{"compound": "H in a subsurface interstice of the Mo/Si-terminated tetragonal MoSi₂(110) slab", "system": "the most weakly bound atom of an adsorbed layer of 9.3 H atoms/nm² (5 per cell), with the others left on the surface, most stable site up to 2.15 Å deep", "method": "rev-vdW-DF2", "remark": "this method missed its lab check on pure metals; reference state: metastable, as a structure with two adatoms bonded lies lower", "relative energy vs. surface H [eV]": 1.06}